Ba₈Hf₃Ta₄O₂₄(010) in Cmmm, No. 65; r2SCAN (remark: may be polar); surface energy per unit area: 1.3 J m-2
Cu₅Be₁₀Co₃Ga₂O₁₀(101̄2) in P3m1, No. 156; r2SCAN (remark: perhaps lowered by a distortion); surface energy per unit area: 1.7 J m-2
ScCu(111) in Cmcm, No. 63; r2SCAN; surface energy per unit area: 1.4 J m-2
Sc₅Hf₂Ta₃Os₁₀(051) in Immm, No. 71; r2SCAN; surface energy per unit area: 3.1 J m-2
CrFe₂(101̄1) in P3̄m1, No. 164; r2SCAN; surface energy per unit area: 2.4 J m-2
Sr₄MgTe₅(101̄7) in R3̄m, No. 166; r2SCAN+rVV10; surface energy per unit area: 0.5 J m-2
PbCdI₄(101) in Pnma, No. 62; r2SCAN+rVV10; surface energy per unit area: 0.2 J m-2
HfZr₃N₂(202̄1) in P3̄m1, No. 164; r2SCAN; surface energy per unit area: 1.6 J m-2
CsLi₄BaSrLaAl₁₂N₁₆(310) in I4̄, No. 82; r2SCAN (remark: may be polar); surface energy per unit area: 1.5 J m-2
BaTaO₃(100) in Pm3̄m, No. 221; r2SCAN+rVV10; surface energy per unit area: 1.5 J m-2
Cu₂IBr₃(015) in Imm2, No. 44; r2SCAN; surface energy per unit area: 0.1 J m-2
La15CuO24 in I4/m, (111) surface; r2SCAN (remark: perhaps lowered by a distortion); surface energy per unit area: 0.8 J m-2
BiTh₂TaO₈(112) in I4̄2m, No. 121; r2SCAN; surface energy per unit area: 0.9 J m-2
Pb₇Hf₃O₂₀(210) in P2/c, No. 13; r2SCAN; surface energy per unit area: 1.2 J m-2
BaSn₂Bi(202̄5) in R3̄m, No. 166; r2SCAN+rVV10; surface energy per unit area: 0.6 J m-2
Au3Zn in Cmce, (201) surface; r2SCAN; surface energy per unit area: 0.9 J m-2
copper sesquioxide(311) in Fdd2, No. 43; r2SCAN+U+rVV10 (remark: may be polar); surface energy per unit area: 1.1 J m-2
Sc₂Co₃Al(101̄1) in P6₃/mmc, No. 194; r2SCAN; surface energy per unit area: 2.0 J m-2
S-MgCuAl₂(112); r2SCAN; surface energy per unit area: 1.1 J m-2
BaLaAlTiO₆(110) in F4̄3m, No. 216; r2SCAN; surface energy per unit area: 1.3 J m-2
Ti₉Au₂Si₂C₄N₂(0001) in R3̄m, No. 166; r2SCAN; surface energy per unit area: 0.9 J m-2
LaAcCoAlO₆(111) in P2₁/m, No. 11, non-spin-polarized; r2SCAN; surface energy per unit area: 1.8 J m-2
GaSe2 in P-1, (001) surface; r2SCAN+rVV10; surface energy per unit area: 0.3 J m-2
HoPd₂Ge(101) in Pnma, No. 62; r2SCAN; surface energy per unit area: 1.4 J m-2
Ti₄V₂O₉(112̄3) in P3̄c1, No. 165; r2SCAN; surface energy per unit area: 1.5 J m-2
B2 HfRu in Pm-3m, (100) surface; r2SCAN; surface energy per unit area: 2.7 J m-2
VSeS(100) in Imma, No. 74; PBEsol; surface energy per unit area: 0.4 J m-2
Tm₃Bi₁₃O₂₄(100) in P1, No. 1; r2SCAN (remark: perhaps lowered by a distortion); surface energy per unit area: 0.5 J m-2
CuBe3AlO5 in P63mc, (20-21) surface; r2SCAN+U (remark: may be polar); surface energy per unit area: 1.5 J m-2
Ba₃Zr₂O₆(103) in I4/mmm, No. 139; r2SCAN; surface energy per unit area: 0.8 J m-2
GdBi₇MnGe₇Te₂₀(010) in Cm, No. 8; r2SCAN+rVV10; surface energy per unit area: 0.5 J m-2
CsRb₃Cd₄Cl₁₂(011) in Pm, No. 6; r2SCAN+rVV10; surface energy per unit area: 0.4 J m-2